Computed values

Compound & Case & Method & Remark & Binding energy offset of the titanium 2p3/2 photoemission peak from the substrate's own peak [eV] & Initial-state Ti 2p3/2 chemical shift referenced to the substrate signal [eV] & Ti 2p3/2 XPS shift due to final-state effects, measured from the substrate's own peak [eV] \\
\hline
bare TiN (100) substrate & surface Ti atom (bonded to 5 N, and to F of the adsorbate; 0.1 Å above the adsorbate-free surface's top heavy atom; one of 4 alike) beside reacted SF6 (split into F2S (with no bond to the surface) and 4 × F (on Ti)), coverage 0.86 per nm² & r2SCAN ΔSCF on r2SCAN+rVV10 geometries & its lab check passed, but had no case like this; other products may be lower & 0.94 & 0.81 & 0.13 \\